| Formula | Symmetry | Case | Theory | Remark | Result |
|---|---|---|---|---|---|
| amorphous In-Ga-Zn oxide (In:Ga:Zn = 1:3:6) | - | O atom (bonded to 1 In, 1 Ga and 2 Zn; 2.39 Å from the defect) at an O vacancy with one H 2.4 Å away (charge -1; as H on metal; the missing O was bonded to 2 In, 1 Ga and 1 Zn; the metals nearest to the vacant site are In at 1.7 Å, Ga at 1.9 Å, Zn at 2.3 Å, In at 2.6 Å and Zn at 3.4 Å) | HSE06 on r2SCAN geometries | such values missed their lab check; a learned potential made the glass; it may ionize in a larger cell; metals trap two of the electrons, and in HSE06 such forms are almost never as stable as charge +1; the sign means little, as η is near 1 | quadrupole coupling C_Q of ¹⁷O 1.19 MHz |
| lutetium monosilicide (LuSi) | Cmcm | Lu interstitial | RPBE + transition-state theory with r2SCAN vibrations | the same calculation in r2SCAN missed its lab check on diffusion in compounds; its lowest form is Lu on Si's site plus Si interstitial | log10 of the defect's own diffusion coefficient in cm²/s at 300 °C (along c) -17.1 |
| Mn diffusion along the Σ17 (410)[001] symmetric tilt grain boundary in fcc Cu | - | - | RPBE | the same calculation in r2SCAN missed its lab check | energy of the substitutional Mn above the most stable state of Mn there 0.00 eV; energy of the pair of substitutional Mn and a vacancy on Cu sites above the most stable state of Mn there 0.34 eV; energy of the Mn interstitial or interstitialcy above the most stable state of Mn there 0.29 eV |
| hydroxylated monoclinic ZrO₂(1̄11) surface (4.5 bridging OH/nm²) | - | Cl atom (bonded to Si; accepting an H bond from O) of intact adsorbed Si(nPr)Cl3, at a coverage of 0.75/nm² | r2SCAN ΔSCF on r2SCAN+rVV10 geometries | not checked against measurements; partly dissociated, with a bond stretched by over 18%; at best metastable, as a reacted form is lower; a bond of the surface opens | core-level Cl 2p3/2 binding-energy shift (relative to Cl bonded to Si in gaseous Si(nPr)Cl3) -3.11 eV; initial-state part of the Cl 2p3/2 shift (relative to Cl bonded to Si in gaseous Si(nPr)Cl3) -1.58 eV; final-state (screening) part of the Cl 2p3/2 shift (relative to Cl bonded to Si in gaseous Si(nPr)Cl3) -1.53 eV |
| a-In-Zn-O (cation ratio In:Zn = 2:1) | - | O atom (of a hydroxyl; neighbours Zn at 1.91 Å (which has 4 O), In at 2.29 Å (6 O); H at 0.974 Å; 0.97 Å from the defect) at an O vacancy holding two H (charge +2; as one H on metal and a hydroxyl; the missing O was bonded to 4 In; nearest metals In at 2.1 Å, In at 2.3 Å, In at 2.3 Å, In at 2.7 Å and Zn at 3.7 Å) | r2SCAN | not checked against measurements; a learned potential made the glass; without the cell's charged background, about 0.2 eV higher per unit of positive charge; with the core hole its sign may differ | initial-state O 1s binding-energy shift (relative to its element's mean in the defect-free film) 0.43 eV; initial-state O 1s binding-energy shift (relative to the same atom without the defect) 0.72 eV |
| the reaction Ir(Me-amd)(CO)2* → Ir(CH3NC(CH3)NCH2)(CO)2* + H* on Ir(111) precovered with 5.6 NH per nm² | - | 1.61 nm² cell, Me-amd: N,N'-dimethylacetamidinate | harmonic transition-state theory on rev-vdW-DF2 | this method missed its lab check on clean surfaces' barriers; the layer has a lower arrangement that the search missed; the layer rearranges into a higher form than its reference, and a lower one may exist; the search may have missed a lower arrangement of the layer; may be too fast, as any rise to the separated fragments isn't counted | log10 of the forward rate constant in s⁻¹ (200 °C) 5.1; log10 of the forward rate constant in s⁻¹ (300 °C) 6.4; log10 of the forward rate constant in s⁻¹ (400 °C) 7.3; log10 of the reaction probability per collision from the gas (300 °C, if the layer doesn't block it) 0.0 |
| amorphous MgAl2O4 | - | one He atom | r2SCAN on r2SCAN+rVV10 geometries | not checked against measurements; a learned potential made the glass | barrier to permeation (highest point of the easiest path through the glass, relative to the free gas, median over 5 cells) 1.60 eV; barrier to diffusion (highest point of the easiest path through the glass, relative to the lowest site, median over 5 cells) 1.27 eV |
| monoclinic hafnium(IV) oxide | - | C substitutional on O adjacent to a Sn substitutional on Hf, charge +2, on the O site with 3 Hf at 2.04 to 2.14 Å, atom: C with 3 O at 1.40 to 1.45 Å, 1 Sn at 2.09 Å and 1 Hf at 2.72 Å, part of the defect | r2SCAN ΔSCF | such values missed their lab check | core-level C 1s binding-energy shift (relative to interstitial C at charge +4) -3.68 eV; initial-state part of the C 1s shift (relative to interstitial C at charge +4) -3.05 eV; final-state (screening) part of the C 1s shift (relative to interstitial C at charge +4) -0.63 eV |
| one absorbed water molecule (undissociated or split into a hydroxyl pair) in amorphous InGaZnO₄ at a reduced mass density of 5.53 g/cm³ | - | at a site beside a void where it rests at charge 0 as two hydroxyls, with O bonded to Zn at 1.96 Å, Zn at 2.00 Å, Zn at 2.02 Å, and O bonded to Zn at 2.00 Å, In at 2.11 Å | DD-PBE0 | a learned potential made the glass; not checked against measurements, and a related check on crystals missed; one site in one model; includes a lasting rearrangement of the glass | energy as two hydroxyls less that as the whole molecule -1.24 eV |
| substitutional zinc (Zn_Si) near the interface in an amorphous SiO₂-on-InGaZnO₄ stack, both layers amorphous | - | 2.1 Å from interface 2 in a-SiO₂, coordinated by 4 O | r2SCAN | one site in one model; one charge is only metastable; includes a wider rearrangement of the stack; involves a charge at which the stack's own anions bond to each other; not converged with the cell's size; the same calculation in HSE06 missed its lab check | transition level above valence band of amorphous InGaZnO4 (+1/0) -1.57 eV |
| gas-phase oxidative addition of SiH₂Cl₂ at Rh(C₂H₄)₂(acac) to form Rh(SiH₂Cl)(C₂H₄)₂(acac)Cl | - | acac: acetylacetonate | transition-state theory with Eckart tunneling on PBE0-D3(BJ)//ωB97X-D3(BJ) | the same calculation in ωB97M-V missed its lab check on rates; part of the path wasn't followed, so the barrier may be higher; may be far slower at low pressure | log10 of the rate constant in cm³ molecule⁻¹ s⁻¹ (100 °C, high-pressure limit) -24.8; log10 of the rate constant in cm³ molecule⁻¹ s⁻¹ (200 °C, high-pressure limit) -22.8; log10 of the rate constant in cm³ molecule⁻¹ s⁻¹ (300 °C, high-pressure limit) -21.5; log10 of the rate constant in cm³ molecule⁻¹ s⁻¹ (400 °C, high-pressure limit) -20.6 |
| α-Al2O3 | R-3c | Cd on Al's site, charge 0, spin 1/2, about C1 symmetry, nucleus: O with 3 Al at 1.82 to 1.95 Å and 1 Cd at 2.23 Å, 2.67 Å from the atom with the most spin | r2SCAN on HSE06 geometries | - | net spin on the atom (in its Voronoi cell) 0.055 electrons |